crystal & case & theory & remark & result \\
\hline
amorphous SiBCN with 8% H (modelled as Si28B24N54C8H10) & reaction B-C + NH3 → B-NH2 + H-C of one molecule with one B-C bond, at one 1.55 Å bond picked as typical, with the attacked B bonded to 2 N and 1 C, and the leaving C to 2 B and 2 Si at angles of 99°, 111° and 118° to the bond & r2SCAN on r2SCAN+rVV10 geometries & the same calculation in r2SCAN+rVV10 missed its lab check on reaction energies; the glass is a bond-switching model; this glass's gap and easiest reactions may be those of defects & reaction energy relative to the gas-phase molecule and the pristine glass (negative = exothermic) 0.28 eV \\
reaction Ir(MeCp)(chd)* → Ir(chd)* + (MeCp)* on Ir(211) & chd: 1,3-cyclohexadiene & RPBE//rev-vdW-DF2 & this method puts whole depositions too far uphill & surface reaction energy ΔE, each adsorbate in its own cell -1.57 eV \\
Al(acac)(CH$_{3}$)* → Al(CH$_{3}$)* + acac* on the Al/Co-terminated CoAl(110) surface & acac: acetylacetonate & RPBE//rev-vdW-DF2 & this method puts whole depositions too far uphill; the program warned about an electronic state & surface reaction energy ΔE, each adsorbate in its own cell 0.36 eV \\
bare C54-TiSi$_{2}$(001) slab & reaction HfCp2Me2 → C12H15Hf* + H* (by C-H scission; HfCp2Me2 = bis(cyclopentadienyl)dimethylhafnium), A = 1.57 nm² per cell & RPBE//r2SCAN+rVV10 & not checked against measurements; its electronic state is in doubt; other bonds change too; the slab has a lower form & ΔE$_{rxn}$ (separated reactants → adsorbed products) 1.36 eV \\
surface decomposition of Rh(C$_{2}$H$_{4}$)* to Rh* + C$_{2}$H$_{4}$* over Rh(211) & - & optB88-vdW//rev-vdW-DF2 & this method puts whole depositions too far uphill & surface reaction energy ΔE, each adsorbate in its own cell -0.01 eV \\
scission of chemisorbed CH$_{3}$C(C)C(CH$_{2}$)CH$_{3}$ into adsorbed CH$_{3}$C(C)C(CH)CH$_{3}$ and adsorbed H on CsCl-type RuSi(110) with Ru/Si termination & - & r2SCAN+rVV10//rev-vdW-DF2 & not checked against measurements & surface reaction energy ΔE, each adsorbate in its own cell 0.19 eV \\
amorphous Al$_{2}$O$_{3}$ with 7.2 OH/nm² & reaction O-H* + Mo(NtBu)2(NMe2)2 → O-Mo(NtBu)2(NMe2)* + HNMe2 (Mo(NtBu)2(NMe2)2 = bis(tert-butylimido)bis(dimethylamido)molybdenum), A = 2.22 nm² per cell & optB88-vdW//r2SCAN+rVV10 & not checked against measurements; one patch of a glass that a learned potential made; the path is probably at a poor site; the slab has a lower form & ΔE$_{rxn}$ (separated reactants → adsorbed products) -1.48 eV; overall energy change of reaction from isolated reactants to isolated products -0.30 eV; energy required to desorb the gaseous product 1.18 eV \\
the reaction CHCN* → CH* + CN* on N/Ti-terminated TiN(100) & - & r2SCAN+rVV10//rev-vdW-DF2 & not checked against measurements & surface reaction energy ΔE, each adsorbate in its own cell 1.21 eV \\